{"formula": "reaction Ir(EtCp)(chd)* + O* → Ir(cyclo[CH2CHCHCHCHCH])(EtCp)* + OH* on Ir(111) precovered with 5.0 O per nm²", "case": "1.61 nm² cell, chd: 1,3-cyclohexadiene", "xc": "harmonic transition-state theory on rev-vdW-DF2", "remark": "this method missed its lab check on clean surfaces' barriers; an adsorbed state may be short-lived; may be too fast, as any rise to the separated fragments isn't counted", "log10 of the forward rate constant in s⁻¹ (200 °C, per site at unit coverages)": 2.3, "log10 of the forward rate constant in s⁻¹ (300 °C, per site at unit coverages)": 4.2, "log10 of the forward rate constant in s⁻¹ (400 °C, per site at unit coverages)": 5.6}